Q: What does r2SCAN+U give for iron monoxide (FeO) (Pnma)?
A: The net magnetization is 0.00 μ_B/atom.

Task: estimate the rev-vdW-DF2 result for SiI3 (R-3).
Answer: enthalpy of formation -0.31 eV atom⁻¹

Task: estimate the r2SCAN+rVV10 result for TlAgPo (Pnma).
Answer: shear elastic modulus 10 GPa and Young's modulus E 27 GPa

Task: estimate the r2SCAN+U result for FeMnLiO₄ (Pmn2₁).
Answer: calculated minimum direct energy gap 1.79 eV

Q: What does DFT-HSE06 give for MnSbO₃H (Cc)?
A: The average altermagnetic splitting ⟨ΔE⟩ from HSE06 is 0.051 eV.

Q: What does DFT-r2SCAN give for BeIr₂Ca₂ (C2/c)?
A: The net magnetization is 0.08 μ_B/atom.

Task: estimate the DFT-r2SCAN result for CaLi₃SiN₃ (P1̄).
Answer: net magnetization 0.00 μ_B/atom

Q: What does DFT-r2SCAN give for KUOsO6 (P4/nmm)?
A: The ρ_calc is 7.18 g/cc and the crystal binding energy relative to isolated atoms is 5.75 eV atom⁻¹.

Task: estimate the DFT-r2SCAN result for ZnCu₂Ca₂Ge₃ (P2₁/m).
Answer: volume per atom 18.9 Å³/atom

Q: What does r2SCAN+rVV10 give for BeScSiH (P3m1)?
A: The ρ_calc is 3.01 g/cc, the crystal binding energy relative to isolated atoms is 4.36 eV atom⁻¹ and the total DOS at the Fermi energy is 0.018 per eV per atom.

Q: What does DFT-PBE give for ZnMgTm (P6̄2m)?
A: The volume per atom is 22.1 Å³/atom.

Task: estimate the DFT-HSE06 result for CsTaI6 (R-3m).
Answer: calculated minimum direct energy gap 1.61 eV

Task: estimate the r2SCAN+U result for magnesium chromate(VI) (MgCrO₄) (Cmcm).
Answer: enthalpy of formation -2.21 eV atom⁻¹
In the lab, MgCrO4 (phase not stated) shows a formation enthalpy of -321.1 kcal/mol (298 K).

Task: estimate the DFT-r2SCAN result for Gd3BSb (Pm-3m).
Answer: shear elastic modulus 43 GPa and Young's modulus E 105 GPa

Q: What does r2SCAN0 give for α-cristobalite silicon(IV) oxide?
A: The enthalpy of formation is -3.10 eV atom⁻¹.
In the lab, it shows a formation enthalpy of -907.8 kJ/mol (alpha cristobalite, 298 K).

Q: What does DFT-r2SCAN give for SrRuOF4 (C2/c)?
A: The highest magnetic moment on any atom is 0.78 μB, the spontaneous magnetization is 0.00 T and the energy advantage of parallel spin alignment over the best alternative arrangement is -135.4 meV per magnetic atom.